B1WC run on thallium tin bromide (TlSn2Br5) [Fmmm, #69], Cd dopant on a Tl site, 1 in every 4 substituted finished: calculated HOMO-LUMO gap = 1.319 eV, cell spin magnetic moment = 1 Bohr magnetons, highest spin moment of any atom = 0.346 Bohr magnetons
PBEsol run on MgS5SeZn5 [P3m1, #156], Bi dopant on a Se site, 1 in every 4 substituted (remark: doubtful: the moment doesn't fit the electron count, so bands are partly filled on this k-mesh) finished: calculated HOMO-LUMO gap = 0.000 eV
HISS run on barium vanadium tin fluoride (BaVSnF6) [P1, #1], neutral vacant F site (site 6 of 6), 27-site supercell finished: calculated HOMO-LUMO gap = 0.826 eV, cell spin magnetic moment = 10 Bohr magnetons, highest spin moment of any atom = 2.316 Bohr magnetons
r2SCAN run on lithium neptunium oxide (Li3NpO4) [Fmmm, #69], Mg dopant on a Li site (site 1 of 3), 1 in every 12 substituted finished: calculated HOMO-LUMO gap = 0.239 eV
mBEEF run on intermetallic Mn2CoAl [F-43m, #216] finished: calculated HOMO-LUMO gap = 0.000 eV
PBEsol+D3(BJ) run on In6GaN7 [Imm2], neutral O interstitial, 28-atom cell finished: calculated HOMO-LUMO gap = 0.000 eV
DD-r2SCANH run on Ga6Al2P3As5 [Pm], neutral As-on-Al antisite (site 1 of 2), 32-atom cell finished: calculated HOMO-LUMO gap = 0.358 eV
HISS run on Br3Ca3Sb [Pm-3m, #221], neutral Sb-on-Br antisite, 28-site supercell finished: calculated HOMO-LUMO gap = 0.000 eV, cell spin magnetic moment = 2 Bohr magnetons, highest spin moment of any atom = 0.930 Bohr magnetons
GW (G₀W₀@HSE06) run on ordered Sc0.5Al0.5N [R3m, #160], neutral vacant Sc site (site 1 of 2), 32-site supercell finished: calculated HOMO-LUMO gap = 1.454 eV
B3LYP run on Cl4F2OsRb2 [C2/m, #12] finished: calculated HOMO-LUMO gap = 2.357 eV, highest spin moment of any atom = 1.156 Bohr magnetons
DD-RSH-CAM run on F8SiZn2 [C2/m, #12], O dopant on a F site (2-fold site), 1 in every 24 substituted finished: calculated HOMO-LUMO gap = 8.894 eV, cell spin magnetic moment = 1 Bohr magnetons, highest spin moment of any atom = 0.790 Bohr magnetons
SCAN run on CaVF5 [C2/c], Cl substituting for F (site 3 of 3), 1 in 20 finished: calculated HOMO-LUMO gap = 1.372 eV
HSE06 run on AlCuSSe [I212121, #24], Sn dopant on an Al site, 1 in every 8 substituted finished: calculated HOMO-LUMO gap = 0.000 eV
M06-SX run on AtCoO6Pb [P312, #149] finished: calculated HOMO-LUMO gap = 1.525 eV
HSE06 run on Ge7S2Se4Te [R3m, #160], As dopant on a Te site, 1 in every 4 substituted finished: calculated HOMO-LUMO gap = 0.000 eV
HISS run on niobium ditelluride, atomically thin sheet finished: calculated HOMO-LUMO gap = 0.000 eV
PBEsol run on indium gallium aluminum arsenide (InGa5Al2As8) [R3m, #160], Si dopant on an Al site (site 1 of 2), 1 in every 6 substituted (remark: doubtful: it relaxed to a cell whose proportions differ from the given one's by over 8%) finished: calculated HOMO-LUMO gap = 0.000 eV
vdW-DF3-opt2 run on scandium nickel boride (ScNi2B) [P3212, #153] finished: calculated HOMO-LUMO gap = 0.000 eV
PBEsol run on Ag2SiTe4Zn [I-42m, #121] finished: calculated HOMO-LUMO gap = 0.082 eV
TM run on AlAs3Ga3P [Pc, #7], neutral vacant As site (next to 2 Al and 2 Ga), 32-site supercell finished: calculated HOMO-LUMO gap = 0.000 eV
r2SCAN+D3(BJ)-ATM run on Ga4As3Sb [Cm], Bi substituting for Sb (site 2 of 2), 1 in 6 finished: calculated HOMO-LUMO gap = 0.000 eV
r2SCAN run on SnGeSi6 [P3m1], Ga substituting for Ge, 1 in 4 finished: calculated HOMO-LUMO gap = 0.000 eV
HSE06 run on magnesium cadmium zinc telluride (MgCd2ZnTe4) [R3m, #160], Sb dopant on a Te site (next to 1 Cd and 3 Zn), 1 in every 16 substituted finished: calculated HOMO-LUMO gap = 0.000 eV
r2SCAN+SOC run on CdHg4SSe4 [F222, #22], In dopant on a Hg site (next to 4 Se), 1 in every 12 substituted finished: calculated HOMO-LUMO gap = 0.000 eV